Calculations on the (Al_Y–Al_Y) defect complex in cubic yttrium oxide (charge 0, on the Y site with 6 O at 2.25 to 2.33 Å and the Y site with 6 O at 2.28 Å) with r2SCAN (remark: such values missed their lab check) yield an initial-state O 1s binding-energy shift from the perfect crystal (one atom 3.4 Å from the defect's centre) of -0.52 eV, an initial-state O 1s binding-energy shift from the perfect crystal (one atom 3.6 Å from the defect's centre) of -0.08 eV, an initial-state O 1s binding-energy shift from the perfect crystal (one atom 3.7 Å from the defect's centre) of 0.06 eV, an initial-state O 1s binding-energy shift from the perfect crystal (one atom 3.8 Å from the defect's centre) of 0.10 eV and an initial-state O 1s binding-energy shift from the perfect crystal (one atom 5.2 Å from the defect's centre) of -0.23 eV.
With r2SCAN, we obtain for a Ga atom (bonded to 4 O; 3.84 Å from the defect) at an O vacancy holding one H (charge +1; as H on metal; the missing O was bonded to 1 In and 2 Ga; nearest metals Ga at 1.8 Å, In at 2.3 Å, Ga at 3.0 Å, Ga at 3.6 Å and Ga at 3.7 Å) in amorphous In-Ga oxide (In:Ga = 1:5) (remark: not checked against measurements; a learned potential made the glass; includes a lasting rearrangement of the glass; without the cell's charged background, about 0.2 eV higher per unit of positive charge; with the core hole its sign may differ) an initial-state Ga 1s binding-energy shift (relative to its element's mean in the defect-free film) of 0.15 eV and an initial-state Ga 1s binding-energy shift (relative to the same atom without the defect) of 0.05 eV.
With DD-r2SCAN, we obtain for Au on Zn's site in zinc-blende ZnSe (F-43m) (net spin 2 μB at charge +1 and 1 μB at charge 0) (remark: from an extrapolated curve; such barriers missed their lab check, and real ones can be far lower) a classical capture barrier from the configuration-coordinate curves (hole capture at charge 0) of 0.01 eV and a Marcus capture barrier (hole capture at charge 0) of 0.01 eV.
With HSE06, we obtain for Ti on Hf's site in HfSiO4 (I41/amd) (net spin 1 μB at charge +1 and 0 μB at charge 0) (remark: such values missed their lab check) an effective phonon energy (charge +1, along the +1/0 configuration coordinate) of 30 meV, a relaxation energy (charge 0, from the geometry of charge +1) of 1.56 eV, a Huang Rhys factor (charge 0, from the geometry of charge +1) of 40, an effective phonon energy (charge 0, along the +1/0 configuration coordinate) of 34 meV and an emission width at 0 K (electron capture at charge +1) of 0.62 eV.